According to HSE06, CsUZrTe5 (Pmma) (shear strain of +2.25% between the [001] and [010] directions) (remark: doubtful) has a net magnetic moment μ of 0.2 Bohr magnetons per atom.
At the revTPSS level, Ba2SrRuO6 (Fm-3m) shows a net magnetic moment μ of 0.2 Bohr magnetons per atom.
According to LDA, Fe5Si (P-3m1) ((0001)-plane biaxial strain: +1%, cell clamped out of plane) has a net magnetic moment μ of 1.5 Bohr magnetons per atom.
At the r2SCANh level, CuMn2InTe4 (I-42m) shows a net magnetic moment μ of 0.0 Bohr magnetons per atom.